According to r²SCAN, AlSr/a-HfO₂ (remark: a learned potential made the glass; this method failed a lab check: effective work function on HfO₂) has a metal gate effective work function of 3.30 eV.

At the r²SCAN level, Tl/a-SiO₂ (remark: a learned potential made the glass) shows a metal gate effective work function of 3.60 eV, an electrode work function (WF) after interface cleavage of 3.44 eV and an unrelaxed work of separation of 0.140 J/m².

At the r²SCAN level, La3Au on amorphous HfO2 (remark: a learned potential made the glass; this method failed a lab check: effective work function on HfO₂) shows a metal gate effective work function of 3.26 eV.

At the r²SCAN level, La₃Ir/a-HfO₂ (remark: a learned potential made the glass; this method failed a lab check: effective work function on HfO₂) shows a metal gate effective work function of 3.29 eV.

According to r²SCAN, Os₃Hf/a-ZrO₂ (remark: a learned potential made the glass; this method failed a lab check: effective work function on HfO₂) has a metal gate effective work function of 4.16 eV.

At the r²SCAN level, Rh₃Al/a-ZrO₂ (remark: a learned potential made the glass; this method failed a lab check: effective work function on HfO₂) shows a metal gate effective work function of 4.43 eV.

At the r²SCAN level, Al3Tl on amorphous SiO2 (remark: a learned potential made the glass) shows a metal gate effective work function of 3.84 eV, an electrode work function (WF) after interface cleavage of 3.87 eV and an unrelaxed work of separation of 0.328 J/m².

At the r²SCAN level, Ca₃Ir/a-Al₂O₃ (remark: a learned potential made the glass; this method failed a lab check: effective work function on HfO₂) shows a metal gate effective work function of 3.40 eV.

According to r²SCAN, Pb₃Al/a-Al₂O₃ (remark: a learned potential made the glass; this method failed a lab check: effective work function on HfO₂) has a metal gate effective work function of 3.97 eV.

According to r²SCAN, Sb/a-ZrO₂ (remark: a learned potential made the glass; this method failed a lab check: effective work function on HfO₂) has a metal gate effective work function of 4.57 eV.

At the r²SCAN level, CoZr/a-SiO₂ (remark: a learned potential made the glass) shows a metal gate effective work function of 3.42 eV, an electrode work function (WF) after interface cleavage of 3.18 eV and an unrelaxed work of separation of 2.06 J/m².

At the r²SCAN level, AuBi/a-Al₂O₃ (remark: a learned potential made the glass; this method failed a lab check: effective work function on HfO₂) shows a metal gate effective work function of 4.36 eV.

At the r²SCAN level, Ti₃Ga/a-HfSiO₄ (remark: a learned potential made the glass; this method failed a lab check: effective work function on HfO₂) shows a metal gate effective work function of 3.87 eV.

According to r²SCAN, Pt on amorphous SiO2 (remark: a learned potential made the glass) has a metal gate effective work function of 5.11 eV, an electrode work function (WF) after interface cleavage of 5.38 eV and an unrelaxed work of separation of 0.415 J/m².

At the r²SCAN level, Y on amorphous HfSiO4 (remark: a learned potential made the glass; this method failed a lab check: effective work function on HfO₂) shows a metal gate effective work function of 3.68 eV.

According to r²SCAN, PtSr on amorphous HfO2 (remark: a learned potential made the glass; this method failed a lab check: effective work function on HfO₂) has a metal gate effective work function of 3.44 eV.

At the r²SCAN level, Ru₃Ti/a-ZrO₂ (remark: a learned potential made the glass; this method failed a lab check: effective work function on HfO₂) shows a metal gate effective work function of 4.28 eV.

According to r²SCAN, HfSi₃/a-HfO₂ (remark: a learned potential made the glass; this method failed a lab check: effective work function on HfO₂) has a metal gate effective work function of 3.87 eV.

According to r²SCAN, Y₃Pt/a-Al₂O₃ (remark: a learned potential made the glass; this method failed a lab check: effective work function on HfO₂) has a metal gate effective work function of 3.39 eV.

According to r²SCAN, AlIr on amorphous ZrO2 (remark: a learned potential made the glass; this method failed a lab check: effective work function on HfO₂) has a metal gate effective work function of 4.09 eV.

At the r²SCAN level, BaPt on amorphous Al2O3 (remark: a learned potential made the glass; this method failed a lab check: effective work function on HfO₂) shows a metal gate effective work function of 3.35 eV.

According to r²SCAN, IrSi₃/a-Al₂O₃ (remark: a learned potential made the glass; this method failed a lab check: effective work function on HfO₂) has a metal gate effective work function of 4.13 eV.

At the r²SCAN level, Ir₃Al/a-ZrO₂ (remark: a learned potential made the glass; this method failed a lab check: effective work function on HfO₂) shows a metal gate effective work function of 4.53 eV.

At the r²SCAN level, Pd₃Al/a-ZrO₂ (remark: a learned potential made the glass; this method failed a lab check: effective work function on HfO₂) shows a metal gate effective work function of 4.41 eV.

At the r²SCAN level, SrTi/a-HfSiO₄ (remark: a learned potential made the glass; this method failed a lab check: effective work function on HfO₂) shows a metal gate effective work function of 3.58 eV.

According to r²SCAN, Pt₃Ti/a-ZrO₂ (remark: a learned potential made the glass; this method failed a lab check: effective work function on HfO₂) has a metal gate effective work function of 4.66 eV.

According to r²SCAN, Sr on amorphous HfSiO4 (remark: a learned potential made the glass; this method failed a lab check: effective work function on HfO₂) has a metal gate effective work function of 3.63 eV.

According to r²SCAN, Ag/a-SiO₂ (remark: a learned potential made the glass) has a metal gate effective work function of 3.98 eV, an electrode work function (WF) after interface cleavage of 4.03 eV and an unrelaxed work of separation of 0.238 J/m².

At the r²SCAN level, BePt/a-Al₂O₃ (remark: a learned potential made the glass; this method failed a lab check: effective work function on HfO₂) shows a metal gate effective work function of 4.43 eV.

At the r²SCAN level, Mg3Au on amorphous ZrO2 (remark: a learned potential made the glass; this method failed a lab check: effective work function on HfO₂) shows a metal gate effective work function of 3.57 eV.

According to r²SCAN, Sb₃Ta/a-HfO₂ (remark: a learned potential made the glass; this method failed a lab check: effective work function on HfO₂) has a metal gate effective work function of 4.55 eV.

At the r²SCAN level, LuTi on amorphous HfO2 (remark: a learned potential made the glass; this method failed a lab check: effective work function on HfO₂) shows a metal gate effective work function of 3.30 eV.